{"compound": "cubic ZnRuBa2O6", "space_group": "Fm-3m, cubic", "system": "ε_[111] = +2%, uniaxial", "method": "DFT-r2SCAN", "remark": "not the ground state", "volume [Å³ per atom]": 13}